Formula  System  Theory  Remark  ¹⁷O quadrupolar coupling constant C_Q [MHz]
amorphous InGaZnO4 (cooled at 270 K/ps)  O atom (bonded to 2 Ga and 1 Zn; 2.39 Å from the defect) at interstitial H (charge -1; as H on metal; nearest metals Ga at 1.8 Å, Zn at 1.8 Å, Zn at 2.0 Å, Ga at 2.7 Å and In at 3.5 Å)  HSE06 on r²SCAN geometries  such values missed their lab check; a learned potential made the glass; usually not the lowest form at this charge  4.62